DD-PBE0 on HSE06 geometries run on alpha-Al2O3 (R-3c), C on O's site next to Si on Al's site, charge +2, spin 1/2, about C1 symmetry, nucleus: Al with 5 O at 1.84 to 1.98 Å and 1 C at 2.09 Å, 2.09 Å from the atom with the most spin finished: ²⁷Al quadrupolar coupling constant = -3.51 MHz, Voronoi atomic spin population ρ = 0.028 electrons
DD-PBE0 on HSE06 geometries run on w-AlN, S–Si complex (S(N)–Si(Al)), charge +1, spin 1/2, about Cs symmetry, nucleus: Al with 4 N at 1.87 to 1.90 Å, 4.94 Å from the atom with the most spin, mean of 2 alike finished: ²⁷Al quadrupolar coupling constant = 1.96 MHz, Voronoi atomic spin population ρ = 0.007 electrons